First-principles data

At the DFT-r2SCAN level, a (021)-oriented surface of ZrGe2 (zirconium digermanide) (No. 63) (terminated by Ge over Ge and Zr) shows a shift of the outer Ge atoms toward the vacuum, relative to the slab midplane of -0.06 Å.
At the DFT-r2SCAN level, the (110) surface of Ba2RuH6 (Fm-3m) (ending in 2 H over Ba2RuH2) shows a shift of the outer H atoms toward the vacuum, relative to the slab midplane of -0.20 Å.
At the DFT-r2SCAN level, a (11-20)-oriented surface of AlFe3C (No. 166) (terminated by half a plane of Fe over FeAlC) shows a shift of the outer Fe atoms toward the vacuum, relative to the slab midplane of -0.21 Å.
At the DFT-r2SCAN level, the (100) surface of CaPdIn2 (Cmcm) (ending in CaPdIn2 over CaPdIn2) shows a shift of the outer Ca atoms toward the vacuum, relative to the slab midplane of -0.13 Å, a shift of the outer Pd atoms toward the vacuum, relative to the slab midplane of -0.14 Å and a shift of the outer In atoms toward the vacuum, relative to the slab midplane of 0.03 Å.
According to r2SCAN+rVV10, a (001)-oriented surface of SnIn2Se (No. 122) (terminated by half a plane of In over SnSe) has a shift of the outer In atoms toward the vacuum, relative to the slab midplane of -1.49 Å.
At the DFT-r2SCAN level, a (001)-oriented surface of MnPrSi (No. 129) (terminated by Pr over Si) shows a shift of the outer Pr atoms toward the vacuum, relative to the slab midplane of -0.10 Å.
According to DFT-r2SCAN, a (001)-oriented surface of Ag3SbS4 (No. 121) (terminated by half a plane of Ag over 2 S) has a shift of the outer Ag atoms toward the vacuum, relative to the slab midplane of -1.20 Å.
According to r2SCAN+rVV10, a (100)-oriented surface of olivine-type SnMg2Se4 (terminated by Mg over 2 Se) has a shift of the outer Mg atoms toward the vacuum, relative to the slab midplane of -1.57 Å.